1. Al5InAs5P (space group Cm, no. 8): DFT (PBE) (remark: doubtful) electron effective mass 0.32 m_0